## polar o-HfO2 with 6.25% of the cations replaced by Er and 1.56% of the O sites left vacant as compensation, clamped to the polar phase's (001) plane at 0% biaxial strain, in its own lowest orientation, one quasi-random Hf30Er2O63 cell
r²SCAN+rVV10 results
remark: not checked against measurements
shortest edge of the pseudocubic cell: 5.032 Å
middle edge of the pseudocubic cell: 5.071 Å
longest edge of the pseudocubic cell: 5.244 Å

## Mg impurity in the Σ27 (115)/[1-10] symmetrical tilt grain boundary of fcc Cu, most stable site, one solute atom per 1.00 nm²
r²SCAN results
shortest Mg-Cu distance from the solute: 2.58 Å
Bader charge of the Mg solute: 1.59 e
Voronoi volume of the Mg solute: 13.6 Å³

## GaN, manganese–lithium complex (Mn_Ga–Li_Ga), charge 0, spin 1, about Cs symmetry, nucleus: Ga with 4 N at 1.87 to 2.04 Å, 3.21 Å from the atom with the most spin, mean of 2 alike
r²SCAN on HSE06 geometries results
quadrupole coupling eQVzz/h of ⁶⁹Ga: -27.7 MHz
net spin on the atom (in its Voronoi cell): 0.008 electrons

## the reaction Cu(acac)2* + H* → Cu(acac)* + Hacac* on Al/Cu-terminated η2-CuAl(001) (axes b < c < a), Hacac: acetylacetone (enol), acac: acetylacetonate
harmonic transition-state theory on r²SCAN+rVV10//rev-vdW-DF2 results
remark: the same calculation in rev-vdW-DF2 missed its lab check on barriers; the path's real top is probably higher; only an estimate, as no saddle converged
log10 of the forward rate constant in s⁻¹ (200 °C, per site at unit coverages): -5.5
log10 of the forward rate constant in s⁻¹ (300 °C, per site at unit coverages): -2.4
log10 of the forward rate constant in s⁻¹ (400 °C, per site at unit coverages): -0.2
log10 of the backward rate constant in s⁻¹ (300 °C, per site at unit coverages): -4.4

## β-Si3N4(0001) with 6.0 NH2 and 6.0 NH per nm², N atom (in C4H13N2Si; bonded to 2 H and Si) of the adsorbed product of the step N-SiH2(NEt2)* + NH2 → N-SiH(NH2)(NEt2)* + H (earlier: SiH2(NEt2)2 binds at N-H and loses NEt2 as HNEt2), coverage 0.67 per nm²
r²SCAN+rVV10 results
remark: the product may have lower forms
bond length N-H: 1.01 Å
bond length N-Si: 1.73 Å
height above the adsorbate-free surface's top heavy atom: 2.3 Å

## gas-phase reaction Nb(CH3)3Cl2 + N2H4 → Nb(NH2NH)(CH3)2Cl2 + CH4
PW6B95-D3(BJ)//ωB97X-D3(BJ) results
remark: the same calculation in ωB97M-V missed its lab check on activation energies
activation enthalpy at 298 K (from separated reactants, singlet path): 6.9 kJ/mol

## Ru36Al24C40 in the amorphous state, melt-quenched
GGA-PBEsol results
remark: some light atoms bonded to each other; not fully relaxed; a learned potential made the glass
typical distance from Al to the nearest Al: 2.81 Å
typical distance from Al to the nearest Ru: 2.50 Å
typical distance from Al to the nearest C: 2.10 Å
typical distance from Ru to the nearest Ru: 2.72 Å
typical distance from Ru to the nearest C: 1.97 Å
typical distance from C to the nearest C: 1.41 Å

## gas-phase dissociation MnCp(CO)(NH3) → MnCp(CO) + NH3
r²SCAN-D4//ωB97X-D3(BJ) results
remark: not checked against measurements; a ground state's spin is unsure
bond dissociation energy at 0 K: 0.80 eV

## initially bare Ag(111), after adsorbing 4.6 O per nm², reaction 1/2 O2(g) → O(surface), 0.86 nm² cell
rev-vdW-DF2//r²SCAN+rVV10 results
remark: r2SCAN+rVV10 missed its lab check; a rebuilt layer, which a real surface needn't reach
mean reaction energy (from zero up to this coverage): -0.49 eV
mean reaction energy (from 3.5 per nm² up to this coverage): -0.50 eV

## amorphous HfO2 with 6.7 F per nm², Cl atom (bonded to Zr, and to Hf of the surface; one of 2 alike) of intact adsorbed ZrCl4, coverage 0.84 per nm²
r²SCAN ΔSCF on r²SCAN+rVV10 geometries results
remark: not checked against measurements; one small patch, and a learned potential made the glass; the surface is metastable, as it has a lower form; a bond of the surface opens
core-level Cl 2p3/2 binding-energy shift (relative to Cl bonded to Zr in gaseous ZrCl4): -1.08 eV
initial-state part of the Cl 2p3/2 shift (relative to Cl bonded to Zr in gaseous ZrCl4): -0.05 eV
final-state (screening) part of the Cl 2p3/2 shift (relative to Cl bonded to Zr in gaseous ZrCl4): -1.03 eV

## A-La2O3, yttrium–germanium complex (Y_La–Ge_La), charge 0, spin 1/2, about Cs symmetry, nucleus: La with 7 O at 2.34 to 2.70 Å, 3.45 Å from the atom with the most spin, mean of 2 alike
HSE06 results
remark: this charge is never the stable one; the isotropic part lacks core polarization
principal ¹³⁹La hyperfine value (smallest in size): 15.4 MHz
principal ¹³⁹La hyperfine value (middle in size): 15.8 MHz
principal ¹³⁹La hyperfine value (largest in size): 17.8 MHz

## bare Pd(111), ordered monolayer of the thiol C12H26S (R-SH → RS* + ½ H2, R = dodecyl), 3.81 molecules per nm², 1 per cell
rev-vdW-DF2 results
remark: r2SCAN+rVV10's magnetism here may be an artefact
number of gauche bonds in the tails: 0 per cell
mean number of bonds to the surface: 3 per molecule
mean bond length from the molecule's S to the surface's Pd: 2.43 Å

## Pb-substituted perovskite CaTiO3 (6 Pb on Ca sites per 8 formula units), one quasi-random cell, stress-free, space group Pmm2, pseudocubic axes a ≤ b ≤ c, single domain at 0 K and fixed strain
LDA results
remark: the same calculation in r2SCAN+rVV10 missed its lab check; functionals give different forms of the perovskite cell; the cell is polar, so this may be a frozen ferroelectric's response; one mode may be slightly unstable; r2SCAN+rVV10 overestimates undoped CaTiO3's permittivity
permittivity between fields of ±1 MV/cm (along a): 92.6
polarization induced by 1 MV/cm (along a): 8.11 μC/cm²
energy density stored at 1 MV/cm (along a): 4.01 J/cm³

## zinc blende ZnS doped with 50% Mg on the cation sites, stress-free, one quasi-random Zn24Mg24S48 cell
r²SCAN results
remark: not checked against measurements
lattice constant a: 5.526 Å

## reactant complex of the gas-phase protolysis Ru(acac)2(CO)2 + CH3CH(CH3)OH → Ru(CH3CH(CH3)O)(acac)(CO)2 + Hacac, singlet; Hacac: acetylacetone (enol), acac: acetylacetonate
PBE0-D3(BJ)//ωB97X-D3(BJ) results
remark: not checked against measurements
enthalpy at 298 K relative to the separated reactants: -32.4 kJ/mol

## TS3 for H2O2 oxidation of the Ga–P bond in Ga(OH)2(H2O)–PH2, a GaP cluster model, in aqueous solution, no further explicit waters, etchant at 1 mol/L, multistep oxidation; at this point: P-O forms, Ga-P breaks, O-O breaks and H transfer
ωB97M-V/SMD//B3LYP-D4 results
remark: probably too high, as this functional overestimates saddles with a long O-O bond
Ga-P Wiberg bond order (bond to the leaving group): 0.20
intrinsic atomic orbital charge on the central Ga: 1.32 e
intrinsic atomic orbital charge on the leaving P: 0.36 e

## orthorhombic Hf0.5Zr0.5O2(100)/amorphous SiO2 stack, Hf atom (bonded to 6 O at 1.92 to 2.62 Å; 2.4 Å from the defect's centre; 1.3 Å into the orthorhombic Hf0.5Zr0.5O2 from the interface) at an O vacancy (charge -2; 3.0 Å into the orthorhombic Hf0.5Zr0.5O2 from the interface) in a stack
r²SCAN ΔSCF on HSE06 geometries results
remark: atoms' shifts narrowly missed their lab check; one small model of the interface; the alloy is an ordered stand-in; the frozen core made Hf's shifts 21% too large in test molecules
core-level Hf 4f binding-energy shift (relative to the mean line inside the orthorhombic Hf0.5Zr0.5O2 without the defect): -1.54 eV

## HfO2:(Al,H) in the polar Pca2₁ phase, 6.25% cation-site Al and 3.12% anion-site H, stress-free, one quasi-random Hf30Al2O62H2 cell, uniform polarization reversal with oxygen crossing the cation planes, through Pbcm
r²SCAN+rVV10 results
remark: not checked against measurements
switching barrier: 169.6 meV per formula unit
energy of the reversed state relative to the start, with the dopants left in place: 38.6 meV per formula unit
spontaneous polarization (half the charge switched along c): 73.9 μC/cm²

## adsorbate-free Ge(100) with buckled Ge-Ge dimers in a p(2×2) arrangement, C atom (bonded to 3 H and N; one of 8 alike) of intact adsorbed Zr(NMe2)4, coverage 0.78 per nm²
r²SCAN on r²SCAN+rVV10 geometries results
Bader charge of C (ground state): 0.29 e
Bader charge of C (with the core hole, counting its charge): -0.80 e
adsorbate's gain of Bader electrons with the core hole (which overstates the charge transfer): 0.20
range of the initial-state C 1s shifts over the like atoms (highest less lowest): 0.20 eV

## the aqueous oxidation of the Ge-Ge bond of GeH2(GeH3)-GeH3 (a cluster model of germanium) by H2O2, no further explicit waters, etchant at 1 mol/L, one-step oxidation
ωB97M-V/SMD//B3LYP-D4 results
remark: this method missed its lab check
Gibbs energy of the reactant complex relative to the separated reactants (25 °C): 22.4 kJ/mol
Gibbs energy of the product complex relative to the separated reactants (25 °C): -333.3 kJ/mol

## borosilicate glass with four B to 15 Si (modelled as Si30B8O72), reaction Si-O + H2 → Si-H + H-O of one molecule with one Si-O bond, at one 1.62 Å bond picked for a low transition state, with the attacked Si bonded to 4 O, and the leaving O to 1 B and 1 Si at an angle of 136° to the bond
r²SCAN+rVV10 results
remark: the glass is a bond-switching model
zero-point correction to the energy of the molecule beside the bond before it reacts (relative to the free gas and the empty glass): 0.03 eV
zero-point correction to the transition-state energy (relative to the free gas and the empty glass): 0.13 eV
zero-point correction to the reaction energy (from the free gas and the empty glass): 0.26 eV

## a 3-atom Nb cluster on monolayer MoSe2, lowest heaped or upright form
r²SCAN+rVV10 results
remark: the heaped form may be barely stable, or a saddle
shortest Nb-Nb distance within the cluster: 2.21 Å
shortest distance to a surface Se atom: 2.67 Å
net Bader charge on the cluster: 0.81 e
net Hirshfeld spin moment on the cluster: 0.7 μB
adhesion energy against the free cluster frozen in this shape (positive if bound): 2.47 eV

## α-cristobalite SiO2(101) surface with 4.9 single silanol groups per nm², band of the O-H stretch of weakly hydrogen-bonded OH bonded to Si (the higher in wavenumber of 2 such; 2 modes per cell) at the reacting site after the step Sn-O-H* + HfCl4 → Sn-O-HfCl3* + HCl (earlier: SnCl4 binds at O-H and loses Cl as HCl, then H2O replaces the grafted group's Cl with OH, releasing HCl (three times)), 1.6 nm² cell
rev-vdW-DF2 results
remark: such values missed their lab check in r2SCAN+rVV10; the product may have lower forms
harmonic wavenumber (intensity-weighted mean): 3614 cm-1

## gas-phase silyl group transfer between Sn(CH3)4 and Si2H6 producing Sn(SiH3)(CH3)3 and SiH3CH3
ωB97M-V//ωB97X-D3(BJ) results
remark: not checked against measurements
activation enthalpy at 298 K (from separated reactants, singlet path): 271.0 kJ/mol